DFT results

| crystal | symmetry | case | theory | remark | result |
|---|---|---|---|---|---|
| wurtzite gallium nitride | - | (Va_N + Fe_Ga) complex, charge +3, spin 5/2, about C3v symmetry, nucleus: Ga with 4 N at 1.93 to 1.97 Å, 3.29 Å from the atom with the most spin, mean of 6 alike | r2SCAN on HSE06 geometries | - | ∫(ρ↑ − ρ↓) dV over the atom's Voronoi cell 0.013 electrons |
| Si at the Σ9 (221)[1-10] symmetric tilt grain boundary in fcc Cu | - | one solute atom per 0.77 nm² | RPBE | only its sign in r2SCAN was checked against measurements | Rice-Wang strengthening energy per solute atom (positive = strengthening, negative = embrittling), solute in its most stable site on either fracture surface -0.05 eV |
| first saddle point on the reaction path for Ga–O bond rupture by HF in water-solvated GaF2(H2O)-OGa(OH)2(H2O) (cluster model for Ga2O3) | - | 3 further explicit waters, etchant at 1 mol/L, a path on which the metal first binds the new group; at this point: Ga-F forms and H transfer | ωB97M-V/SMD//B3LYP-D4 | - | Wiberg bond index of the Ga–O bond to the leaving group 0.47; intrinsic atomic orbital partial charge on the central gallium atom 1.41 e; leaving-oxygen IAO charge -0.83 e; Ga-F WBO (bond being formed) 0.08 |
| α-AlF3 (01-12) surface with one additional AlF3 unit on it | - | ligand transfer F* + NbCl5 → Cl* + NbFCl4, which hands Cl to the added Al atom (originally bonded to 5 F), A = 1.92 nm² per surface cell | r2SCAN+rVV10 | - | ΔZPE of activation from the adsorbed state -0.02 eV; ZPE correction to the transition-state energy (vs. separated reactants) 0.00 eV; zero-point energy correction to the pre-reaction adsorption energy 0.03 eV; zero-point energy correction to the reaction energy, from separated reactants to separated products -0.01 eV |
| surface-bound H2O on (210)-oriented HfSi (silicon termination, axial lengths b < c < a) | - | - | rev-vdW-DF2 | - | ZPE change on adsorption 0.08 eV; net atoms-in-molecules (AIM) charge of the adsorbate -0.01 e; work-function difference between the surface with and without the adsorbate, one adsorbate per 1.07 nm² -0.59 eV; highest harmonic vibrational frequency of the adsorbate 3651 cm^-1 |
| the gas-phase reaction ZrCl3(OPh) → ZrCl3 + OPh | - | - | a collision-limit estimate on PBE0-D3(BJ) | not checked against measurements | upper bound on log10(k∞/s⁻¹) at 200 °C -26.0; upper bound on log10(k∞/s⁻¹) at 300 °C -18.2; upper bound on log10(k∞/s⁻¹) at 400 °C -12.8 |
| baddeleyite-type hafnium oxide | - | N_O, charge +2, spin 1/2, on the O site with 3 Hf at a mean 2.08 Å, about C1 symmetry, nucleus: O with 1 N at 1.39 Å and 3 Hf at 2.26 to 2.28 Å, 1.39 Å from the atom with the most spin | PBEsol on HSE06 geometries | - | ¹⁷O Fermi contact term -6.61 MHz; axial component of the ¹⁷O hyperfine tensor, (A∥ − A_iso)/2 -22.4 MHz; ¹⁷O quadrupolar coupling constant C_Q -10.8 MHz; ∫(ρ↑ − ρ↓) dV over the atom's Voronoi cell 0.129 electrons |
| clean Ge(100)-p(2×2) with buckled dimers | - | etch step (*Ge)2(*GeCl)GeCl → the surface without it + GeCl2(g) (GeCl2 leaving, with its neighbour's Cl; once the site has reacted with 1 Cl2), A = 1.28 nm² per surface cell | HSE06-D3(BJ)//r2SCAN+rVV10 | r2SCAN+rVV10 missed its lab check on desorption; for the first to leave a perfect terrace; other bonds change too | ΔE_rxn (to separated products) 4.03 eV; product desorption energy 1.65 eV |
| a-In-Zn-O (cation ratio In:Zn = 1:1) | - | 12 non-hydroxyl O atoms (those within 4 Å of the defect) at interstitial H (charge +1; as a hydroxyl; nearest metals Zn at 2.2 Å, Zn at 2.3 Å, In at 2.4 Å, Zn at 2.8 Å and In at 2.9 Å) | r2SCAN meta-GGA | not checked against measurements; a learned potential made the glass; without the cell's charged background, about 0.2 eV higher per unit of positive charge | mean initial-state O 1s core-level shift (CLS) in binding energy vs. the same atoms without the defect 0.21 eV |
| reaction RhCp(CO)2(g) + 5/2 O3(g) → Rh(s) + 3/4 CpH(g) + CO2(g) + 9/4 CO(g) + 5/2 O2(g) + 1/4 H2O(g) | - | - | optB88-vdW//rev-vdW-DF2 | this method missed its lab check, putting depositions too far uphill | electronic energy change of the reaction, ΔE -7.07 eV; free energy change of the reaction at 200 °C, 1 bar of each gas -9.37 eV; free energy change of the reaction at 300 °C, 1 bar of each gas -9.83 eV; free energy change of the reaction at 400 °C, 1 bar of each gas -10.29 eV |
| GaAs (gallium arsenide) | F-43m | Al_Ga at the (111) extrinsic stacking fault, 0 charge state, referenced to the corresponding site in the bulk | PBEsol on rescaled r2SCAN geometries (VASP) | not checked against measurements | E_site (cubic stacking, 1.2 Å from the fault midplane toward the anion face) -0.013 eV; site energy at 2.0 Å from the fault center toward the cation face (hexagonal stacking) -0.002 eV |
| gaseous TaCl3Br | - | name: bromotrichlorotantalum | r2SCAN-D4//ωB97X-D3(BJ) | not checked against measurements; a ground state's spin is unsure | adiabatic electron affinity 1.78 eV; first VDE of the corresponding monoanion 2.20 eV |